DFT results

Formula	Space group	System	Theory	Remark	Result
CsRb2PdF5	P4/mbm	p-type transport	r2SCAN + SOC	The holes are so heavy that they may hop rather than move in bands, which the calculation assumes	Seebeck coefficient at 900 K and a carrier concentration of 1e+18 cm⁻³ 895 uV/K; Seebeck coefficient at 900 K and a carrier concentration of 1e+19 cm⁻³ 700 uV/K; Seebeck coefficient at 900 K and a carrier concentration of 1e+20 cm⁻³ 502 uV/K; Seebeck coefficient at 900 K and a carrier concentration of 1e+21 cm⁻³ 303 uV/K
lanthanum orthoniobate (LaNbO4)	P2/c	p-type transport	r2SCAN + SOC	-	Seebeck coefficient at 900 K and a carrier concentration of 1e+18 cm⁻³ 801 uV/K; Seebeck coefficient at 900 K and a carrier concentration of 1e+19 cm⁻³ 603 uV/K; Seebeck coefficient at 900 K and a carrier concentration of 1e+20 cm⁻³ 405 uV/K; Seebeck coefficient at 900 K and a carrier concentration of 1e+21 cm⁻³ 216 uV/K
Ba2Sc2O5	P4/mmm	electron transport	HSE06 + SOC	-	Seebeck coefficient at 900 K and a carrier concentration of 1e+18 cm⁻³ -599 uV/K; Seebeck coefficient at 900 K and a carrier concentration of 1e+19 cm⁻³ -402 uV/K; Seebeck coefficient at 900 K and a carrier concentration of 1e+20 cm⁻³ -212 uV/K; Seebeck coefficient at 900 K and a carrier concentration of 1e+21 cm⁻³ -66 uV/K
Na2CdCl4	Pbam	p-type transport	r2SCAN + SOC	-	Seebeck coefficient at 900 K and a carrier concentration of 1e+18 cm⁻³ 850 uV/K; Seebeck coefficient at 900 K and a carrier concentration of 1e+19 cm⁻³ 652 uV/K; Seebeck coefficient at 900 K and a carrier concentration of 1e+20 cm⁻³ 453 uV/K; Seebeck coefficient at 900 K and a carrier concentration of 1e+21 cm⁻³ 255 uV/K
spinel titanium disulphide	-	p-type transport	r2SCAN + SOC	The undoped crystal's own electrons and holes change the coefficient by 10 μV/K or more up to 10¹⁹ per cm³ at 300 K, up to 10²⁰ at 600 K and up to 10²⁰ at 900 K, and the second set's often at heavier doping and lower temperature too. Those values, of which some even have their sign reversed, hang on the gap, and on giving electrons and holes the same relaxation time. r2SCAN usually makes a gap too narrow. HSE06 gives these bands a gap of 0.23 eV	Seebeck coefficient at 900 K and a carrier concentration of 1e+18 cm⁻³ 12 uV/K; Seebeck coefficient at 900 K and a carrier concentration of 1e+19 cm⁻³ 18 uV/K; Seebeck coefficient at 900 K and a carrier concentration of 1e+20 cm⁻³ 75 uV/K; Seebeck coefficient at 900 K and a carrier concentration of 1e+21 cm⁻³ 136 uV/K
N-melilite (Y2Si3O3N4)	-	electron transport	HSE06 + SOC	-	Seebeck coefficient at 900 K and a carrier concentration of 1e+18 cm⁻³ -585 uV/K; Seebeck coefficient at 900 K and a carrier concentration of 1e+19 cm⁻³ -387 uV/K; Seebeck coefficient at 900 K and a carrier concentration of 1e+20 cm⁻³ -200 uV/K; Seebeck coefficient at 900 K and a carrier concentration of 1e+21 cm⁻³ -68 uV/K
Y2Si(PO4)2(P2O7)	P21212	electron transport	HSE06 + SOC	-	Seebeck coefficient at 900 K and a carrier concentration of 1e+18 cm⁻³ -558 uV/K; Seebeck coefficient at 900 K and a carrier concentration of 1e+19 cm⁻³ -361 uV/K; Seebeck coefficient at 900 K and a carrier concentration of 1e+20 cm⁻³ -176 uV/K
Li2Ti6O13	C2/m	holes	HSE06 + SOC	The holes are so heavy that they may hop rather than move in bands, which the calculation assumes	Seebeck coefficient at 900 K and a carrier concentration of 1e+18 cm⁻³ 858 uV/K; Seebeck coefficient at 900 K and a carrier concentration of 1e+19 cm⁻³ 660 uV/K; Seebeck coefficient at 900 K and a carrier concentration of 1e+20 cm⁻³ 462 uV/K; Seebeck coefficient at 900 K and a carrier concentration of 1e+21 cm⁻³ 264 uV/K
coesite (silicon(IV) oxide)	C2/c	p-type transport	r2SCAN + SOC	-	Seebeck coefficient at 900 K and a carrier concentration of 1e+18 cm⁻³ 829 uV/K; Seebeck coefficient at 900 K and a carrier concentration of 1e+19 cm⁻³ 631 uV/K; Seebeck coefficient at 900 K and a carrier concentration of 1e+20 cm⁻³ 433 uV/K; Seebeck coefficient at 900 K and a carrier concentration of 1e+21 cm⁻³ 239 uV/K
AlNb3(PO4)6	R3	electrons	HSE06 + SOC	The electrons are so heavy that they may hop rather than move in bands, which the calculation assumes	Seebeck coefficient at 900 K and a carrier concentration of 1e+18 cm⁻³ -801 uV/K; Seebeck coefficient at 900 K and a carrier concentration of 1e+19 cm⁻³ -603 uV/K; Seebeck coefficient at 900 K and a carrier concentration of 1e+20 cm⁻³ -404 uV/K; Seebeck coefficient at 900 K and a carrier concentration of 1e+21 cm⁻³ -206 uV/K
Cs2Hg3Sn2S8	P-1	p-type transport	HSE06 + SOC	-	Seebeck coefficient at 900 K and a carrier concentration of 1e+18 cm⁻³ 736 uV/K; Seebeck coefficient at 900 K and a carrier concentration of 1e+19 cm⁻³ 538 uV/K; Seebeck coefficient at 900 K and a carrier concentration of 1e+20 cm⁻³ 341 uV/K; Seebeck coefficient at 900 K and a carrier concentration of 1e+21 cm⁻³ 158 uV/K
Bi3InSe6	R3m	p-type transport	HSE06 + SOC	-	Seebeck coefficient at 900 K and a carrier concentration of 1e+18 cm⁻³ -94 uV/K; Seebeck coefficient at 900 K and a carrier concentration of 1e+19 cm⁻³ 151 uV/K; Seebeck coefficient at 900 K and a carrier concentration of 1e+20 cm⁻³ 193 uV/K; Seebeck coefficient at 900 K and a carrier concentration of 1e+21 cm⁻³ 123 uV/K
Au2B2SeS3	C2	electron transport	HSE06 + SOC	-	Seebeck coefficient at 900 K and a carrier concentration of 1e+18 cm⁻³ -513 uV/K; Seebeck coefficient at 900 K and a carrier concentration of 1e+19 cm⁻³ -319 uV/K; Seebeck coefficient at 900 K and a carrier concentration of 1e+20 cm⁻³ -161 uV/K
BaLaAuTe2Se	Cmcm	p-type transport	HSE06 + SOC	-	Seebeck coefficient at 900 K and a carrier concentration of 1e+18 cm⁻³ 592 uV/K; Seebeck coefficient at 900 K and a carrier concentration of 1e+19 cm⁻³ 396 uV/K; Seebeck coefficient at 900 K and a carrier concentration of 1e+20 cm⁻³ 217 uV/K; Seebeck coefficient at 900 K and a carrier concentration of 1e+21 cm⁻³ 87 uV/K
layered perovskite K2MgF4	-	electron transport	HSE06 + SOC	-	Seebeck coefficient at 900 K and a carrier concentration of 1e+18 cm⁻³ -562 uV/K; Seebeck coefficient at 900 K and a carrier concentration of 1e+19 cm⁻³ -365 uV/K; Seebeck coefficient at 900 K and a carrier concentration of 1e+20 cm⁻³ -179 uV/K
RbPrS2	R-3m	electron transport	DFT-HSE06	-	Seebeck coefficient at 900 K and a carrier concentration of 1e+18 cm⁻³ -677 uV/K; Seebeck coefficient at 900 K and a carrier concentration of 1e+19 cm⁻³ -479 uV/K; Seebeck coefficient at 900 K and a carrier concentration of 1e+20 cm⁻³ -284 uV/K; Seebeck coefficient at 900 K and a carrier concentration of 1e+21 cm⁻³ -115 uV/K